{"formula": "tetragonal ordered Ta0.25Nb0.75Mn", "sg": "P4/mmm", "xc": "r2SCAN", "volume-normalised absorption cross-section of a small spherical particle in water over 400–700 nm [μm²/μm³]": 6.9, "volume-normalised absorption cross-section of a small spherical particle in water over 700–1350 nm [μm²/μm³]": 2.1}
{"formula": "Zr2FeCu", "sg": "P4/mmm", "xc": "r2SCAN", "volume-normalised absorption cross-section of a small spherical particle in water over 400–700 nm [μm²/μm³]": 16, "volume-normalised absorption cross-section of a small spherical particle in water over 700–1350 nm [μm²/μm³]": 6.4}
{"formula": "monoclinic Ca4CuAg", "sg": "C2/c", "xc": "r2SCAN", "volume-normalised absorption cross-section of a small spherical particle in water over 400–700 nm [μm²/μm³]": 61, "volume-normalised absorption cross-section of a small spherical particle in water over 700–1350 nm [μm²/μm³]": 5.1}
{"formula": "rhombohedral Sn3Se4", "sg": "R-3m", "xc": "r2SCAN+rVV10", "volume-normalised absorption cross-section of a small spherical particle in water over 400–700 nm [μm²/μm³]": 7.2, "volume-normalised absorption cross-section of a small spherical particle in water over 700–1350 nm [μm²/μm³]": 10}